First-principles data

amorphous InGaZnO4 of low density (4.75 g/cm³), In atom (bonded to 4 O; to 5 O without the defect; 2.43 Å from the defect) at an O vacancy (charge +2; the missing O was bonded to 3 In; nearest metals In at 2.4 Å, In at 2.6 Å, In at 2.9 Å, Zn at 3.1 Å and In at 4.0 Å); r2SCAN (remark: such values missed their lab check, which had only other elements; a learned potential made the glass); ¹¹⁵In NQCC (C_Q): 324 MHz; EFG tensor asymmetry: 0.61